Simulation summary

Compound  Symmetry  Case  Functional  Remark  Result
SrZr<sub>x</sub>Ru<sub>1−x</sub>O<sub>3</sub> (x = 0.75)  Pnma, #62  substitutionally disordered alloy  r²SCAN  -  site-averaged size of the atomic-sphere spin moment on ruthenium 1.14 μB
α-Mg<sub>3</sub>As<sub>2</sub>  -  interstitial arsenic  HSE06  further charges may be stable  (3+/2+) thermodynamic transition level above the valence band edge 0.46 eV; (3+/2+) thermodynamic transition level below the conduction band edge 1.59 eV; (2+/1+) thermodynamic transition level above the valence band edge 0.48 eV; (2+/1+) thermodynamic transition level below the conduction band edge 1.57 eV; (1+/0) thermodynamic transition level above the valence band edge 0.74 eV; (1+/0) thermodynamic transition level below the conduction band edge 1.31 eV
KAlTe<sub>2</sub>  I4/mcm, #140  (100) surface, terminated by Te over KAl, from the bulk band edges  HSE06  -  EA 3.44 eV
Cu<sub>2</sub>HgSiSe<sub>2</sub>S<sub>2</sub>  Fmm2, #42  fluorine atom occupying a selenium lattice site  HSE06  -  (1+/0) thermodynamic transition level above the valence band edge 1.30 eV; (1+/0) thermodynamic transition level below the conduction band edge 0.01 eV